Calculated properties

When Ge5S2Se2Te (R3m, No. 160) is calculated with PET-OMat-S (machine-learned potential), the elastic constant C44 is 27.12 GPa, the Poisson's ratio (Hill average) is 0.259, the longitudinal speed of sound in a polycrystal is 3.526 km/s, the transverse speed of sound in a polycrystal is 2.010 km/s and the elastic Debye temperature is 231.7 K. When Ga2Co4FeMn (P4/mmm, No. 123) is calculated with MACE-MPA-0 (machine-learned potential), the elastic constant C44 is 147.7 GPa, the Poisson's ratio (Hill average) is 0.293, the longitudinal speed of sound in a polycrystal is 6.077 km/s, the transverse speed of sound in a polycrystal is 3.285 km/s and the elastic Debye temperature is 479.1 K.